Calculated properties

Task: estimate the r2SCAN+rVV10 result for K6Pd3Br4Cl8 (space group Amm2, No. 38).
Answer: mean Bader atomic volume of potassium 20.5 Å^3, mean Bader atomic volume of palladium 21.7 Å^3, mean Bader atomic volume of bromine 36.8 Å^3 and mean Bader atomic volume of chlorine 30.8 Å^3

Task: estimate the r2SCAN+rVV10 result for Sb4Te2Se (space group R-3m, No. 166).
Answer: mean Bader atomic volume of antimony 28.3 Å^3, mean Bader atomic volume of tellurium 38.0 Å^3 and mean Bader atomic volume of selenium 28.0 Å^3

Task: estimate the r2SCAN+rVV10 result for Mg4CdTe5 (space group P3m1).
Answer: mean Bader atomic volume of magnesium 7.6 Å^3, mean Bader atomic volume of cadmium 24.2 Å^3 and mean Bader atomic volume of tellurium 56.3 Å^3

Task: estimate the r2SCAN+U result for Rb3Ni2PaO6 (space group C2/m).
Answer: mean Bader atomic volume of rubidium 20.5 Å^3, mean Bader atomic volume of nickel 10.1 Å^3, mean Bader atomic volume of protactinium 15.7 Å^3 and mean Bader atomic volume of oxygen 13.5 Å^3

Task: estimate the DFT (r2SCAN) result for Mo6Mn6P7 (space group P-6).
Answer: mean Bader atomic volume of molybdenum 14.0 Å^3, mean Bader atomic volume of manganese 10.8 Å^3 and mean Bader atomic volume of phosphorus 16.0 Å^3

Q: What does DFT (r2SCAN) give for La2NiGa4Sn2 (space group I4/mmm, No. 139)?
A: The mean Bader atomic volume of lanthanum is 22.7 Å^3, the mean Bader atomic volume of nickel is 15.3 Å^3, the mean Bader atomic volume of gallium is 20.7 Å^3 and the mean Bader atomic volume of tin is 25.7 Å^3.

Task: estimate the DFT (r2SCAN) result for SrHfN2 (space group I-42d).
Answer: mean Bader atomic volume of strontium 18.6 Å^3, mean Bader atomic volume of hafnium 13.1 Å^3 and mean Bader atomic volume of nitrogen 19.4 Å^3

Task: estimate the DFT (r2SCAN) result for Hf4ZrTi3 (space group Pmm2).
Answer: mean Bader atomic volume of hafnium 21.8 Å^3, mean Bader atomic volume of zirconium 23.1 Å^3 and mean Bader atomic volume of titanium 18.1 Å^3